Q: What does r2SCAN+rVV10 give for the etch step *Zr + *OH + HF(g) → *Zr-F + H2O(g) (HF turning OH into H2O) on hydroxylated monoclinic ZrO2(001), with 7.5 bridging OH per nm² (1.07 nm² surface cell)?
A: The d_Zr-F (new bond, product) is 2.20 Å.